{"compound": "orthorhombic MnNi3Rh4", "space_group": "Pmma, orthorhombic", "method": "DFT-r2SCAN", "magnetization M [μ_B/atom]": 0.64}
{"compound": "orthorhombic Ag4ZnGa", "space_group": "Pmm2, orthorhombic", "method": "DFT-r2SCAN", "electric field gradient (EFG) V_zz at zinc nuclei [×10²¹ V/m²]": 3.02, "quadrupole asymmetry parameter for zinc": 0.15, "Zn quadrupolar coupling constant C_Q (absolute value) [MHz]": 8.91, "Zn NQR frequency ν_NQR (highest line) [MHz]": 2.66, "electric field gradient (EFG) V_zz at gallium nuclei [×10²¹ V/m²]": 4.37, "quadrupole asymmetry parameter for gallium": 0.23}
{"compound": "orthorhombic NbVIrPt", "space_group": "Pmmm, orthorhombic", "system": "Mössbauer hyperfine parameters of 193Ir", "method": "DFT-r2SCAN", "Ir IS vs. Ir metal [mm/s]": 0.99}
{"compound": "hexagonal Ca3RhIn3Sn2", "space_group": "P-62m, hexagonal", "method": "DFT-r2SCAN", "σ_abs/V for a small spherical nanoparticle in water at λ = 400–700 nm [μm²/μm³]": 17, "σ_abs/V for a small spherical nanoparticle in water at λ = 700–1350 nm [μm²/μm³]": 5.1}
{"compound": "NaTiSbO5", "space_group": "C2/c", "method": "r2SCAN+SOC", "energy separation of the spin-split valence bands [meV]": 0.00, "valence-band spin-splitting strength α_v [eV Å]": 0.00, "CB spin splitting [meV]": 0.00, "conduction-band spin-splitting constant α [eV Å]": 0.00}
{"compound": "hexagonal CaLaNi8C2", "space_group": "P6/mmm, hexagonal", "method": "DFT-r2SCAN", "ε_1 at 633 nm": 0.87, "Im(ε) at 633 nm": 23}
{"compound": "orthorhombic AgInTe2", "space_group": "Pna2_1, orthorhombic", "method": "r2SCAN+rVV10", "n(Ag 4d) per atom summed over filled states": 9.9, "centroid of the occupied Ag 4d PDOS (E_VBM = 0) [eV]": -3.84, "n(In 5s) per atom summed over filled states": 1.1, "centroid of the occupied In 5s PDOS (E_VBM = 0) [eV]": -6.24, "n(In 5p) per atom summed over filled states": 1.7, "n(Te 5s) per atom summed over filled states": 1.7}
{"compound": "Ti3Cu3N", "space_group": "Fd-3m", "method": "DFT-r2SCAN", "on-site magnetic moment m_Ti [Bohr magnetons]": 0.11}
{"compound": "Ca(HSeO4)2·H2O", "space_group": "P21/c", "method": "r2SCAN+rVV10 shifted to the HSE06 gap", "n_b(589 nm)": 1.69, "refractive index (589 nm, 20° from c)": 1.69, "refractive index at 589 nm for light polarized at 18° to a": 1.73}
{"compound": "monoclinic ZrS2Cl2", "space_group": "C2/m, monoclinic", "method": "r2SCAN+rVV10", "effective mass of holes at an angle of 2° to [101] [m_0]": 0.89, "hole effective mass along [10−1] [m_0]": 6.9, "effective mass of holes in the b direction [m_0]": 48}
{"compound": "monoclinic Ti2VO5(OH)", "space_group": "P2_1/c, monoclinic", "method": "r2SCAN+U", "avg. Bader vol. (Ti) [Å³]": 6.8, "avg. Bader vol. (V) [Å³]": 8.0, "avg. Bader vol. (O) [Å³]": 12.4, "avg. Bader vol. (H) [Å³]": 1.6}
{"compound": "tetragonal Ni2RuZnN", "space_group": "P4/mmm, tetragonal", "system": "Mössbauer hyperfine parameters of 99Ru", "method": "DFT-r2SCAN", "Ru IS vs. Ru metal [mm/s]": -0.50, "Ru Mössbauer quadrupole coupling constant e²qQ [mm/s]": 0.05, "electric field gradient (EFG) V_zz at ruthenium nuclei [×10²¹ V/m²]": 0.70, "quadrupole asymmetry parameter for ruthenium": 0.00}